o-hafnium(IV) oxide (Pca2₁), V_{Hf}, charge -3, spin 1/2, about C1 symmetry, nucleus: Hf with 7 O at 2.03 to 2.26 Å, 3.2 Å from the atom with the most spin
functional: PBEsol on HSE06 geometries
remark: this charge is never the stable one; the electron may be partly the host's own; the isotropic part lacks core polarization
isotropic component of the ¹⁷⁷Hf hyperfine tensor: -3.50 MHz
¹⁷⁷Hf dipolar HFC A_dip (A∥ = A_iso + 2A_dip): -0.15 MHz